| Compound | Symmetry | Method | Remark | E_mix (ref. LuGaTe3 and YGaTe3, both Cmc21) [meV per atom] |
|---|---|---|---|---|
| YLuGa2Te6 | Cm | LDA | doubtful: it includes the strain energy of another functional's geometry | 0.364 |